Computed values

Compound; Symmetry; System; Method; Remark; Result
GaIn3PSb3; Pmm2; +2.4% uniaxial strain along [001]; r²SCAN+rVV10; -; "E_strained − E_unstrained 2.254 meV/atom; uniaxial stress (tension positive) 1.054 GPa"
Br2Cl2GaIn; C2/m; +1% biaxial strain in the (100) plane; rev-vdW-DF2; -; "E_strained − E_unstrained 0.725 meV/atom; average of the two in-plane principal stresses (tension taken as positive) 0.516 GPa"
MnFePt6; P4/mmm; +0.8% biaxial strain in the (100) plane; PET-OMat-S (machine-learned potential); -; "E_strained − E_unstrained 1.318 meV/atom; average of the two in-plane principal stresses (tension taken as positive) 1.708 GPa"
As2Ga2InSb; P3m1; +2.4% uniaxial strain along [1-100], other dimensions held; MACE-MPA-0 (machine-learned potential); -; "E_strained − E_unstrained 3.622 meV/atom; uniaxial stress (tension positive) 1.725 GPa"
B4Co5Fe3; Amm2; +3% uniaxial strain along [010]; PET-OMat-S (machine-learned potential); -; "E_strained − E_unstrained 5.830 meV/atom; uniaxial stress (tension positive) 6.522 GPa"
GaInPSb; R3m; +0.75% uniaxial strain along [0001]; SevenNet-l3i5 (machine-learned potential); -; "E_strained − E_unstrained 0.296 meV/atom; uniaxial stress (tension positive) 0.452 GPa"
HgLuV; Fmm2; -3% biaxial strain in the (010) plane; PBEsol; doubtful; E_strained − E_unstrained 25.46 meV/atom
Ga6AlSb7; Imm2; -0.5% biaxial strain in the (001) plane; r2SCAN; -; "E_strained − E_unstrained 0.468 meV/atom; average of the two in-plane principal stresses (tension taken as positive) -0.470 GPa"
Ti4InAlN2; P-6m2; -2.4% biaxial strain in the (11-20) plane; PET-OMAD-S (machine-learned potential); -; "E_strained − E_unstrained 14.89 meV/atom; average of the two in-plane principal stresses (tension taken as positive) -7.619 GPa"
NbO4Y; P21/c; +2.4% biaxial strain in the (001) plane, other dimensions held; r2SCAN; -; "E_strained − E_unstrained 16.89 meV/atom; average of the two in-plane principal stresses (tension taken as positive) 8.563 GPa"
AlInSb2; R3m; +6.75% shear strain between [1-100] and [0001]; PET-OMat-S (machine-learned potential); -; "E_strained − E_unstrained 8.719 meV/atom; shear stress τ 1.238 GPa"
Co3Pd; R-3m; -2.25% biaxial strain in the (0001) plane; MEAM (force field); -; "E_strained − E_unstrained 15.38 meV/atom; average of the two in-plane principal stresses (tension taken as positive) -9.522 GPa"